Calculated properties

When a near-interface dangling-bond defect on a C atom bonded to three Si atoms, in SiO2 on the polar (0001)/(000-1) surfaces of 4H-SiC (0.8 Å into the 4H-SiC from interface 2, the C face, (000-1), of 4H-SiC against SiO2, total charge +1, reaction: among the atoms of C-H + H on an anion, a step that breaks O-H and forms C-H) is calculated with r2SCAN (remark: one path at one site in one model; the same calculation in HSE06 missed its lab check), the final-state energy referenced to the neutral dangling bond on its own, gaseous H2 and a hole at the valence-band top of 4H-SiC is -1.44 eV.